Q: What does r2SCAN give for Ag2In2SnS6 (C2/m)?
A: The field gradient Vzz (Ag) is -10.3 ×10²¹ V/m², the field gradient's asymmetry (Ag) is 0.23, the field gradient Vzz (In) is 8.03 ×10²¹ V/m², the field gradient's asymmetry (In) is 0.10, the quadrupole coupling size (In) is 150 MHz and the highest NQR line (In) is 25.0 MHz.

Task: estimate the r2SCAN shifted to the HSE06 gap result for SrRhOsO6 (P312).
Answer: theoretical onset above band gap 0.31 eV, onset of direct absorption at 10 per μm 1.53 eV, direct absorption at 589 nm 39 per μm and efficiency of an ideal solar cell 0.5 μm thick by direct absorption 25.1 %